Calculated properties

- beta-Si3N4, P_Si-Mg_Si, charge 0, spin 1/2, about C1 symmetry, nucleus: N with 1 P at 1.69 Å and 2 Si at 1.78 Å, 2.9 Å from the atom with the most spin: hybrid DFT (HSE06) smallest-magnitude principal value of the ¹⁴N hyperfine tensor 0.52 MHz, ¹⁴N A-tensor eigenvalue of intermediate magnitude 0.53 MHz, largest-magnitude principal component of the nitrogen-14 hyperfine interaction 8.13 MHz, core-polarization contribution to the ¹⁴N isotropic hyperfine coupling constant -2.36 MHz
- wurtzite AlN (No. 186), Au_Al, charge +2, spin 1, about C3v symmetry, nucleus: N with 3 Al at 1.96 Å and 1 Au at 2.07 Å, 3.21 Å from the atom with the most spin: hybrid DFT (HSE06) smallest-magnitude principal value of the ¹⁴N hyperfine tensor -2.14 MHz, ¹⁴N A-tensor eigenvalue of intermediate magnitude 3.02 MHz, largest-magnitude principal component of the nitrogen-14 hyperfine interaction 3.02 MHz, core-polarization contribution to the ¹⁴N isotropic hyperfine coupling constant -0.20 MHz
- c-BN, H_i-C_N, charge -1, spin 1/2, about Cs symmetry, nucleus: N with 4 B at 1.55 to 1.56 Å, 3.61 Å from the atom with the most spin, mean of 2 alike: hybrid DFT (HSE06) (remark: this charge is never the stable one) smallest-magnitude principal value of the ¹⁴N hyperfine tensor 15.5 MHz, ¹⁴N A-tensor eigenvalue of intermediate magnitude 15.5 MHz, largest-magnitude principal component of the nitrogen-14 hyperfine interaction 16.9 MHz, core-polarization contribution to the ¹⁴N isotropic hyperfine coupling constant -0.09 MHz
- wurtzite GaN (No. 186), Zn_Ga-Cd_Ga, charge 0, spin 1, about C1 symmetry, nucleus: N with 3 Ga at 1.94 to 1.95 Å and 1 Cd at 2.23 Å, 3.57 Å from the atom with the most spin: hybrid DFT (HSE06) smallest-magnitude principal value of the ¹⁴N hyperfine tensor -2.56 MHz, ¹⁴N A-tensor eigenvalue of intermediate magnitude -3.44 MHz, largest-magnitude principal component of the nitrogen-14 hyperfine interaction 32.4 MHz, core-polarization contribution to the ¹⁴N isotropic hyperfine coupling constant -12.5 MHz
- theta-Al2O3, V_Al-N_O, charge -2, spin 1, on the Al site with 4 O at a mean 1.77 Å and the O site with 3 Al at a mean 1.83 Å, about Cs symmetry, nucleus: N with 2 Al at 1.93 Å, part of the defect and with the most spin: hybrid DFT (HSE06) smallest-magnitude principal value of the ¹⁴N hyperfine tensor -15.9 MHz, ¹⁴N A-tensor eigenvalue of intermediate magnitude 46.5 MHz, largest-magnitude principal component of the nitrogen-14 hyperfine interaction 49.3 MHz, core-polarization contribution to the ¹⁴N isotropic hyperfine coupling constant -41.9 MHz